Computed values

Crystal; Symmetry; Theory; Cell volume per atom [A^3/atom]
Rh2Cd5; Pbam, no. 55; DFT-r2SCAN; 18.9